Calculated properties

Formula; Space group; Case; Theory; Remark; Substitution energy [eV]
ZnNiRuSc; F-43m; Nb replacing Sc, 1 of 8 replaced; PET-MAD-S 1.6 (machine-learned potential); -; -0.04
Ru5Nb2Ta; Pbam; W replacing Ta, 1 of 4 replaced; r2SCAN+SOC; doubtful: it includes the strain energy of another functional's geometry; 1.03
chalcopyrite ZnSiP2; I-42d; Hg replacing Zn, 1 of 10 replaced; PET-OMat-S (machine-learned potential); -; 1.17
Zn3Ni2Sr; P6/mmm; Ag replacing Ni, 1 of 12 replaced; HSE06; -; 0.23
SnSr2O4; P42/ncm; Pt replacing Sn, 1 of 4 replaced; r2SCAN+rVV10; -; 3.87
Ga3AlSe4; P3m1; I substituting for Se (site 5 of 8), 1 in 24; LDA; doubtful: it includes the strain energy of another functional's geometry; 1.18
TiAg2Li2S4; I-42m; Zr replacing Ti, 1 of 4 replaced; GGA-PBEsol; -; -0.20
NiAs-type AlAs; P63/mmc; Bi replacing Al, 1 of 18 replaced; revTPSS; doubtful: it includes the strain energy of another functional's geometry; 1.69
ZnCoRh2Sc4; R-3m; Ir replacing Rh, 1 of 8 replaced; r2SCAN+rVV10; -; -0.29
Ga5Al2PAs6; I-4m2; Te substituting for As (site 2 of 3), 1 in 12; r²SCAN; doubtful; 1.46
In2NiTe4; I-4; Cu replacing Ni, 1 of 5 replaced; PET-OMat-S (machine-learned potential); -; -0.27
La2BiO2; I4/mmm; Ag substituting for Bi, 1 in 5; PET-OMat-S (machine-learned potential); -; 0.89
Sb6S2Te7; C2/m; P replacing Te (site 2 of 4), 1 of 21 replaced; r2SCAN+D3(BJ); doubtful: the cells may differ in a second way, such as a distortion that only some of them made, so their differences needn't come from the stated change; 0.91
C15 TiCo2; Fd-3m; As substituting for Ti, 1 in 8; MS-PBEl; -; -0.57
Ca2LiNTe; P4/mmm; Co replacing Li, 1 of 6 replaced; PET-OMat-S (machine-learned potential); -; 1.33
CdSb2; I4122; Te replacing Sb, 1 of 16 replaced; GAM; doubtful: it includes the strain energy of another functional's geometry; -0.12
La2Zr2O7; Fd-3m; Ti substituting for La, 1 in 8; GGA-PBEsol; -; 3.06
M-type GdTaO4; C2/c; Nb substituting for Gd, 1 in 4; HSE06; -; 5.00
Ir3Y2Si5; C2/c; Pb replacing Si (site 1 of 3), 1 of 20 replaced; r²SCAN; doubtful: two programs disagree under PBEsol; 2.78
Ga2In; Fd-3m; Sn replacing Ga, 1 of 16 replaced; WC; doubtful: it includes the strain energy of another functional's geometry; 0.09
Zr2MnIn2S6; C2/m; Zn replacing In, 1 of 6 replaced; LDA; "not the ground state; doubtful: it includes the strain energy of another functional's geometry"; 1.10
Ba2VS4; P21/m; In substituting for V, 1 in 4; SevenNet-0 (machine-learned potential); -; 1.08
A15 PtNb3; -; Mn replacing Pt, 1 of 8 replaced; HSE06; -; 3.15
Cd3PbSe3Te; Pmm2; As replacing Te, 1 of 4 replaced; LDA; doubtful: it includes the strain energy of another functional's geometry; 1.28
V5Ba5O14; P-3m1; Zr replacing vanadium (site 2 of 3), 1 of 5 replaced; r²SCAN; doubtful; -1.59
Pt3YP; Pm; Se replacing P, 1 of 6 replaced; MS-B86bl; doubtful: it includes the strain energy of another functional's geometry; 1.90
Sn5Cu4Au2Pd; P3m1; Li replacing Cu (site 1 of 4), 1 of 12 replaced; r²SCAN; doubtful; -0.39
Sn2KI5; Fmmm; In replacing Sn, 1 of 8 replaced; SCAN; doubtful: it includes the strain energy of another functional's geometry; 0.41
ZrPS; C2/m; Se replacing S, 1 of 10 replaced; r²SCAN; -; 0.61
Cu2SiS3; Cmc21; Bi replacing Si, 1 of 6 replaced; HSE06; doubtful: it includes the strain energy of another functional's geometry; 2.84
2H-NbS2; -; C replacing S, 1 of 16 replaced; rVV10; -; 2.81
AlNi4; C2/m; Si replacing Al, 1 of 6 replaced; SevenNet-0 (machine-learned potential); -; -0.06